First-principles data

1. monoclinic SnLiCsAs$_{2}$ in C2/m: r²SCAN+rVV10 shifted to the HSE06 gap n (λ = 589 nm, E at 18° to c) 2.94, index of refraction for b-polarized light (589 nm) 2.97, refractive index at 589 nm for light polarized at 27° to a 3.21
2. monoclinic Ru$_{2}$LaCaSi$_{4}$ in Pm: r²SCAN imaginary part of the interband dielectric function at 3 eV 14, imaginary part of the interband dielectric function at 5 eV 8.3
3. orthorhombic CuTi$_{6}$C$_{4}$ in Cmcm: r²SCAN imaginary part of the interband dielectric function at 3 eV 16, imaginary part of the interband dielectric function at 5 eV 10
4. Li2CaThTe4 in P2/m: r²SCAN+rVV10 distance between the nearest lithium and tellurium atoms 3.00 Å, distance between the nearest thorium and tellurium atoms 3.09 Å, distance between the nearest calcium and tellurium atoms 3.15 Å
5. tetragonal Al$_{2}$Cu$_{3}$Mg in P4/mmm: r²SCAN theoretical VBM–CBM gap 0.00 eV
6. monoclinic Hf$_{2}$ON$_{2}$ in P2$_{1}$/m: r²SCAN shifted to the HSE06 gap theoretical absorption edge offset above E$_{g}$ 0.55 eV, optical absorption edge at 10 μm⁻¹ (direct transitions only) 3.04 eV, 589 nm absorption coefficient due to k-conserving transitions 0.00 per μm, ideal solar conversion efficiency of a 0.5 micron thick PV cell without phonon-assisted absorption 5.1 %
7. orthorhombic Zn$_{6}$Ni in Cmcm: r²SCAN Ni 3d contribution to N(E$_{F}$) in states per eV per Ni atom 0.37, Zn 3d contribution to N(E$_{F}$) in states per eV per Zn atom 0.006
8. tetragonal PaTmGe$_{2}$O$_{8}$ in I-4m2: r²SCAN effective mass of electrons 35.00 m0
9. tetragonal InPtCa$_{2}$ in P4/mmm: r²SCAN unscreened free-carrier plasma energy ħω_p 5.90 eV, minimum unscreened ħω_p over polarizations 5.71 eV, lowest plasmon frequency 11.21 eV, quasi-static Q$_{LSPR}$ (−ε$_{1}$/ε$_{2}$) at 633 nm 1.7, absorptance averaged over the solar spectrum in the opaque limit 28 %, luminous transmittance of a 10 nm thick film 51 %
10. monoclinic AgCsCl$_{4}$ in C2/c: r²SCAN + spin-orbit coupling valence-band spin splitting Δ$_{v}$ 0.00 meV, VB spin-splitting coefficient α 0.00 eV Å, magnitude of the conduction-band spin splitting 0.00 meV, k-linear conduction-band spin-splitting coefficient 0.00 eV Å
11. monoclinic Cu$_{3}$GeCl$_{2}$F$_{6}$ in C2/m: r²SCAN+U distance between the nearest germanium and fluorine atoms 1.80 Å, distance between the nearest copper and fluorine atoms 2.23 Å, distance between the nearest copper and chlorine atoms 2.24 Å
12. CsBrF4 in C2/c: r²SCAN + spin-orbit coupling valence-band spin splitting Δ$_{v}$ 0.00 meV, VB spin-splitting coefficient α 0.00 eV Å, magnitude of the conduction-band spin splitting 0.00 meV, k-linear conduction-band spin-splitting coefficient 0.00 eV Å
13. monoclinic AgSeO4 in C2/c: r²SCAN elastic constant C$_{44}$ 12.8 GPa, elastic constant C$_{55}$ 31.7 GPa, elastic constant C$_{66}$ 15.4 GPa, elastic constant C$_{15}$ -17.7 GPa, elastic constant C$_{25}$ 7.4 GPa, elastic constant C$_{35}$ -6.8 GPa
14. TiFe14Al in Cmmm: r²SCAN density of states at the Fermi level 0.53 per eV per atom
15. BaPt2Ga5 in Immm: r²SCAN volume-specific absorption cross-section σ$_{abs}$/V of a small sphere in H₂O (400–700 nm) 19 μm²/μm³, volume-specific absorption cross-section σ$_{abs}$/V of a small sphere in H₂O (700–1350 nm) 4.1 μm²/μm³
16. monoclinic Ca$_{3}$C$_{3}$S in Cm: r²SCAN elastic constant C$_{46}$ 11.9 GPa